DFT results

[MACE-MPA-0 (machine-learned potential)] trigonal Cs3RbNa2As2 (No. 156): G_Hill = 4.97 GPa, Young's modulus E in the Hill approximation = 12.40 GPa, Γ-point frequency of the computational cell's topmost phonon branch = 140.7 1/cm, mixing energy relative to Rb2NaAs and Cs2NaAs in the P63/mmc structure = 4.092 meV/atom, ν_VRH = 0.246, isotropic aggregate V_P = 2.113 km s⁻¹
[PET-MAD-S 1.6 (machine-learned potential)] monoclinic In4GaP2As3 (No. 5): G_Hill = 30.78 GPa, Young's modulus E in the Hill approximation = 79.03 GPa, ν_VRH = 0.284, Vickers hardness predicted by an empirical model = 4.648 GPa, isotropic aggregate V_P = 4.431 km s⁻¹, v_t (polycrystal) = 2.434 km s⁻¹
[MACE-MPA-0 (machine-learned potential)] MgCdHg8S8Se2 (C2): G_Hill = 14.16 GPa, Young's modulus E in the Hill approximation = 38.58 GPa, Γ-point frequency of the computational cell's topmost phonon branch = 301.0 1/cm, mixing energy relative to MgHg4S4Se and CdHg4S4Se in the Imm2 structure = 0.492 meV/atom, ν_VRH = 0.362, isotropic aggregate V_P = 3.167 km s⁻¹
[PET-OMAD-S (machine-learned potential)] Ca2NH (Fd-3m): G_Hill = 28.10 GPa, Young's modulus E in the Hill approximation = 72.37 GPa, C11 = 73.02 GPa, C12 = 48.68 GPa, C44 = 48.67 GPa, ν_VRH = 0.288
[MACE-MPA-0 (machine-learned potential)] Hf3ZrTi4Mn4Ru4 (P-43m): G_Hill = 78.01 GPa, Young's modulus E in the Hill approximation = 202.5 GPa, Γ-point frequency of the computational cell's topmost phonon branch = 257.2 1/cm, mixing energy relative to ZrTiMnRu and HfTiMnRu in the F-43m structure = 0.010 meV/atom, ν_VRH = 0.298, isotropic aggregate V_P = 5.288 km s⁻¹
[MACE-MPA-0 (machine-learned potential)] LiCdPSe4 (I-4): G_Hill = 7.34 GPa, Young's modulus E in the Hill approximation = 19.55 GPa, C11 = 28.94 GPa, C12 = 11.06 GPa, C13 = 17.21 GPa, C33 = 26.77 GPa
[PET-MAD-S 1.6 (machine-learned potential)] tetragonal BaPdZnSb2 (No. 129): G_Hill = 24.98 GPa, Young's modulus E in the Hill approximation = 65.70 GPa, C11 = 88.89 GPa, C12 = 43.22 GPa, C13 = 46.36 GPa, C33 = 83.40 GPa
[MACE-MPA-0 (machine-learned potential)] orthorhombic Sr2Cu (No. 62): G_Hill = 10.85 GPa, Young's modulus E in the Hill approximation = 26.43 GPa, ν_VRH = 0.218, isotropic aggregate V_P = 2.979 km s⁻¹, v_t (polycrystal) = 1.788 km s⁻¹, Debye temperature (elastic) = 173.7 K
[PET-MAD-S 1.6 (machine-learned potential)] monoclinic SnTe5 (No. 10): G_Hill = 11.49 GPa, Young's modulus E in the Hill approximation = 30.81 GPa, ν_VRH = 0.342, isotropic aggregate V_P = 2.740 km s⁻¹, v_t (polycrystal) = 1.344 km s⁻¹, Debye temperature (elastic) = 140.2 K
[SevenNet-0 (machine-learned potential)] orthorhombic Sn2SbTe4 (No. 43): G_Hill = 7.33 GPa, Young's modulus E in the Hill approximation = 19.81 GPa, Γ-point frequency of the computational cell's topmost phonon branch = 140.9 1/cm, ν_VRH = 0.351, isotropic aggregate V_P = 2.367 km s⁻¹, v_t (polycrystal) = 1.135 km s⁻¹
[SevenNet-0 (machine-learned potential)] SrLa3Pd4As4 (C2/m): G_Hill = 23.14 GPa, Young's modulus E in the Hill approximation = 63.30 GPa, Γ-point frequency of the computational cell's topmost phonon branch = 172.0 1/cm, mixing energy relative to LaPdAs and SrPdAs in the P63/mmc structure = -1.946 meV/atom, ν_VRH = 0.368, isotropic aggregate V_P = 3.867 km s⁻¹
[MACE-MPA-0+D3(BJ) (machine-learned potential)] tetragonal Zn2GeSiAs4 (No. 82): G_Hill = 29.57 GPa, Young's modulus E in the Hill approximation = 78.38 GPa, C11 = 102.8 GPa, C12 = 63.81 GPa, C13 = 62.80 GPa, C33 = 90.85 GPa
[r2SCAN+D3(BJ)] triclinic CdHgV2O6 (No. 1): G_Hill = 15.68 GPa, Young's modulus E in the Hill approximation = 42.93 GPa, Γ-point frequency of the computational cell's topmost phonon branch = 1003 1/cm, ν_VRH = 0.369, isotropic aggregate V_P = 3.638 km s⁻¹, v_t (polycrystal) = 1.659 km s⁻¹
[rVV10] tetragonal CrPO5 (No. 85): G_Hill = 39.40 GPa, Young's modulus E in the Hill approximation = 93.06 GPa, C11 = 184.3 GPa, C12 = 42.31 GPa, C13 = 25.80 GPa, C33 = 32.25 GPa
[Stillinger-Weber (force field)] HgZnSe2 (Cm): G_Hill = 22.48 GPa, Young's modulus E in the Hill approximation = 59.76 GPa, ν_VRH = 0.329, isotropic aggregate V_P = 3.564 km s⁻¹, v_t (polycrystal) = 1.798 km s⁻¹, Debye temperature (elastic) = 204.4 K
[MEAM (force field)] Fe2Co (P-3m1): G_Hill = 76.62 GPa, Young's modulus E in the Hill approximation = 203.5 GPa, C11 = 355.8 GPa, C12 = 138.8 GPa, C13 = 108.2 GPa, C33 = 352.2 GPa
[MACE-MPA-0 (machine-learned potential)] Nb6WPd (I4/mmm): G_Hill = 48.55 GPa, Young's modulus E in the Hill approximation = 135.2 GPa, C11 = 272.0 GPa, C12 = 189.8 GPa, C13 = 163.0 GPa, C33 = 317.6 GPa
[vdW-DF-cx] orthorhombic AlInN2 (No. 65): G_Hill = 59.95 GPa, Young's modulus E in the Hill approximation = 157.8 GPa, ν_VRH = 0.316, Vickers hardness predicted by an empirical model = 9.052 GPa, isotropic aggregate V_P = 6.574 km s⁻¹, v_t (polycrystal) = 3.410 km s⁻¹
[SevenNet-0 (machine-learned potential)] orthorhombic SrS3 (strontium trisulfide) (No. 41) (remark: doubtful: it relaxed to a cell whose proportions differ from the given one's by over 8%): G_Hill = 4.68 GPa, Young's modulus E in the Hill approximation = 13.30 GPa, ν_VRH = 0.421, isotropic aggregate V_P = 3.436 km s⁻¹, v_t (polycrystal) = 1.267 km s⁻¹, Debye temperature (elastic) = 144.2 K
[PBEsol] fluorite-type radium fluoride: G_Hill = 22.66 GPa, Young's modulus E in the Hill approximation = 59.96 GPa, C11 = 84.73 GPa, C12 = 42.27 GPa, C44 = 23.67 GPa, ν_VRH = 0.323
[MEAM (force field)] tetragonal Pt8Al (No. 139): G_Hill = 70.02 GPa, Young's modulus E in the Hill approximation = 194.1 GPa, C11 = 384.2 GPa, C12 = 218.4 GPa, C13 = 247.2 GPa, C33 = 354.1 GPa
[PET-OMat-S (machine-learned potential)] rhombohedral Cr2GaN (No. 160): G_Hill = 79.28 GPa, Young's modulus E in the Hill approximation = 202.4 GPa, C11 = 228.9 GPa, C12 = 84.35 GPa, C13 = 117.5 GPa, C33 = 278.5 GPa
[EAM (force field)] tetragonal FeNi6 (No. 139): G_Hill = 105.8 GPa, Young's modulus E in the Hill approximation = 272.2 GPa, C11 = 368.0 GPa, C12 = 77.36 GPa, C13 = 182.3 GPa, C33 = 291.3 GPa
[PET-OMat-S (machine-learned potential)] orthorhombic Ta3WMo8 (No. 71): G_Hill = 104.1 GPa, Young's modulus E in the Hill approximation = 273.3 GPa, ν_VRH = 0.313, isotropic aggregate V_P = 5.499 km s⁻¹, v_t (polycrystal) = 2.868 km s⁻¹, Debye temperature (elastic) = 376.5 K
[PET-OMat-S (machine-learned potential)] rhombohedral Sc4PdNi2Zn (No. 166): G_Hill = 32.98 GPa, Young's modulus E in the Hill approximation = 88.96 GPa, C11 = 149.4 GPa, C12 = 75.35 GPa, C13 = 68.73 GPa, C33 = 156.4 GPa
[MACE-MPA-0 (machine-learned potential)] Mn2Co2SiGe (P-6m2): G_Hill = 70.76 GPa, Young's modulus E in the Hill approximation = 182.5 GPa, C11 = 328.3 GPa, C12 = 137.7 GPa, C13 = 59.26 GPa, C33 = 200.4 GPa
[MACE-MPA-0 (machine-learned potential)] Ti2Co3IrPt2 (C2/m): G_Hill = 125.2 GPa, Young's modulus E in the Hill approximation = 320.2 GPa, Γ-point frequency of the computational cell's topmost phonon branch = 271.4 1/cm, mixing energy relative to Ti2Co3Ir3 and Ti2Co3Pt3 in the R-3m structure = -2.948 meV/atom, ν_VRH = 0.279, isotropic aggregate V_P = 5.598 km s⁻¹
[PET-OMat-S (machine-learned potential)] orthorhombic YZn2Sn2 (No. 63): G_Hill = 30.13 GPa, Young's modulus E in the Hill approximation = 78.06 GPa, ν_VRH = 0.295, isotropic aggregate V_P = 3.853 km s⁻¹, v_t (polycrystal) = 2.077 km s⁻¹, Debye temperature (elastic) = 247.3 K
[Stillinger-Weber (force field)] tetragonal Cd2ZnSeTe2 (No. 119): G_Hill = 22.58 GPa, Young's modulus E in the Hill approximation = 58.68 GPa, C11 = 82.44 GPa, C12 = 28.01 GPa, C13 = 36.23 GPa, C33 = 72.96 GPa
[MACE-MPA-0 (machine-learned potential)] monoclinic La2PdRh (No. 6): G_Hill = 17.64 GPa, Young's modulus E in the Hill approximation = 48.59 GPa, mixing energy relative to LaRh and LaPd in the Cmcm structure = -9.685 meV/atom, ν_VRH = 0.377, isotropic aggregate V_P = 3.320 km s⁻¹, v_t (polycrystal) = 1.475 km s⁻¹
[MEAM (force field)] Fe5Co (P-1): G_Hill = 82.93 GPa, Young's modulus E in the Hill approximation = 217.0 GPa, ν_VRH = 0.308, isotropic aggregate V_P = 6.106 km s⁻¹, v_t (polycrystal) = 3.215 km s⁻¹, Debye temperature (elastic) = 471.9 K
[MACE-MPA-0 (machine-learned potential)] tetragonal Sc2Rh4Ag2B (No. 139): G_Hill = 45.36 GPa, Young's modulus E in the Hill approximation = 123.3 GPa, C11 = 231.2 GPa, C12 = 75.31 GPa, C13 = 123.9 GPa, C33 = 207.6 GPa